HSE06 gives Ga₂NP (R3m) a theoretical band gap of 0.00 eV.
r2SCAN+SOC predicts that Ca₂PtRh₃ (R3̄m) has a theoretical band gap of 0.00 eV.
HISS gives Cu₃SrZn₂ (P6/mmm) a theoretical band gap of 0.00 eV.
AK13 gives Sb4S3SeTe2 (R3m) (+5.4% shear strain between [11-20] and [1-100]) a theoretical band gap of 0.26 eV.